Within r2SCAN, the (010) surface of TaNbCu2Al2 [Amm2] is found to have a surface energy of 2.2 J/m2.
RbIO3 [R3m] was studied in r2SCAN, where its density equals 4.62 g/cm³, its energy above competing phases equals -115 meV/atom and its cohesive energy equals 3.11 eV/atom. In the lab, it shows a density of 4.471 g/cm³ (305 K).
Within r2SCAN, Bi2W4SeS7Cl6 [P3] is found to have a net moment of 0.0 μB/atom.
Ni2Zn3 [I4/mmm] was studied in r2SCAN, where its volume equals 12 Å³/atom.
O vacancy in LuYO3 [R-3] was studied in r²SCAN, against HSE06's band edges, where its defect's donor level, below the conduction-band bottom equals 1.76 eV, its defect's acceptor level, above the valence-band top equals 5.67 eV and its defect's deepest level, from the nearer band edge equals 2.96 eV.
NaMg3InTe5 [P213] was studied in PBEsol, where its shear modulus equals 10 GPa and its Young's modulus equals 25 GPa.
Ba2MgTeO6 [P-3m1] was studied in HSE06, where its calculated band gap equals 4.5 eV.
Within r2SCAN, Li5Ta6Se12 [Cm] is found to have a bulk modulus of 55 GPa.
Within r²SCAN+U, Li15CuNi4(PO4)8 [P1] (remark: the magnetic order is undecided) is found to have a largest atomic moment of 1.69 μB, a magnetisation of 0.00 T and a lead of parallel spins over the best other order of 0.0 meV per magnetic atom.
Within r²SCAN+rVV10, KGaSe2 [C2/c] is found to have a net moment of 0.0 μB/atom.
Within r2SCAN, Mg2Pt13Ag5 [R3m] is found to have an energy of formation of -0.3 eV/atom.
Na2Mg5B4N8 [C222] was studied in r2SCAN, where its net moment equals 0.0 μB/atom.